Calculated properties

transition-state theory on r²SCAN+rVV10 gives the reaction Si-Si + HCl → Si-Cl + H-Si of one molecule with one Si-Si bond in silicon-rich a-SiN:H ([H] = 13 at.%, cell composition Si52N56H16) (at one 2.43 Å bond picked for a low transition state, with the attacked Si bonded to 1 H, 2 N and 1 Si, and the leaving Si to 3 N and 1 Si at angles of 91°, 98° and 145° to the bond) (remark: not checked against measurements; the glass is a bond-switching model; may be several orders of magnitude too high; no tunnelling or back reaction) a log10 of the reaction rate constant k in s⁻¹ at 25 °C, starting from the molecular precursor state beside the bond of -7.3 and a log10 of the reaction rate per bond in s⁻¹ at 25 °C, in equilibrium with the gas at 1 bar of -7.7.
r²SCAN+rVV10 predicts that C2H4 adsorbed at the bare (10-10) facet of GaN (non-dissociative adsorption, θ = 1.01 nm⁻²) has a shortest C-Ga bond length between adsorbate and surface of 1.98 Å, a shortest C-N bond length between adsorbate and surface of 1.52 Å, a largest change in d(C–C) from the free to the adsorbed molecule of 0.218 Å and a largest C-H bond length change upon adsorption of 0.013 Å.